Task: estimate the PBEsol ΔSCF on r2SCAN+rVV10 geometries result for a surface Al atom (bonded to H and 3 O; 0.5 Å above the adsorbate-free surface's top heavy atom) beside the adsorbed product of the step SiH3* → SiH2* + H* (earlier: SiH3(NiPr2) dissociates at its bond to NiPr2) on bare (0001) surface of α-Al2O3 (areal coverage of 0.73 per square nanometer) (remark: its lab check passed, but had no case like this; the product may have lower forms).
Answer: Al 2p3/2 binding energy shift relative to the substrate peak -1.12 eV

Q: What does r2SCAN ΔSCF on r2SCAN+rVV10 geometries give for a surface Al atom (bonded to 3 N, and to Ru of the adsorbate; 0.3 Å above the adsorbate-free surface's top heavy atom) beside intact adsorbed Ru(EtCp)2 on clean AlN(10-10) slab (areal coverage of 0.59 per square nanometer) (remark: its lab check passed, but had no case like this; partly dissociated, with a bond stretched by over 18%)?
A: The Al 2p3/2 binding energy shift relative to the substrate peak is 0.17 eV, the initial-state contribution to the Al 2p3/2 core-level shift relative to the substrate peak is 0.57 eV and the Al 2p3/2 final-state shift vs. the substrate line is -0.40 eV.

Q: What does PBEsol ΔSCF on r2SCAN+rVV10 geometries give for an Al atom (bonded to 2 C and Cl, and to 2 O of the surface) of intact adsorbed AlMe2Cl on hydroxylated (-111) face of monoclinic-phase ZrO2 bearing 4.5 bridging OH groups per square nanometer (areal coverage of 0.75 per square nanometer) (remark: not checked against measurements; partly dissociated, with a bond stretched by over 18%; a bond of the surface opens)?
A: The ΔE_B(Al 2p3/2) relative to gaseous Me2AlCl (reference Al bound to 2 C and Cl) is -2.76 eV.

Q: What does r2SCAN ΔSCF on r2SCAN+rVV10 geometries give for an Al atom (in AlCl2; bonded to 2 Cl, and to 2 O of the surface) of the adsorbed product of the step O-H* + AlCl3 → O-AlCl2* + HCl on hydroxylated wurtzite ZnO(10-10) with 3.0 terminal OH, 3.0 bridging OH and 3.0 H2O per nm² (areal coverage of 0.75 per square nanometer) (remark: not checked against measurements; the product may have lower forms)?
A: The Al 2p3/2 binding energy shift relative to Al bonded to 3 Cl in gas-phase AlCl3 is -3.42 eV, the initial-state term of ΔE_B(Al 2p3/2) relative to Al attached to 3 Cl in AlCl3 gas is -2.22 eV and the Al 2p3/2 BE shift due to final-state effects, referenced to Al with 3 bonded Cl neighbors in AlCl3 vapor is -1.20 eV.